{"compound": "BaTiIr", "space_group": "P4/nmm", "method": "r2SCAN", "principal EFG component Vzz at the Ir site [×10²¹ V/m²]": 2.09, "η of the EFG at Ir": 0.00, "Ir NQCC (absolute value) [MHz]": 41.3, "highest ν_NQR(Ir) [MHz]": 20.6}
{"compound": "orthorhombic SnCdCu2Se2S2", "space_group": "Fmm2, No. 42", "method": "r2SCAN", "r.m.s. amplitude of vibration of tin parallel to the a axis at 298 K [Å]": 0.100, "√⟨u_b²⟩ of Sn at 298 K [Å]": 0.102, "rms displacement of Sn along c at 298 K [Å]": 0.096, "r.m.s. amplitude of vibration of selenium parallel to the a axis at 298 K [Å]": 0.104, "√⟨u_b²⟩ of Se at 298 K [Å]": 0.115, "rms displacement of Se along c at 298 K [Å]": 0.103}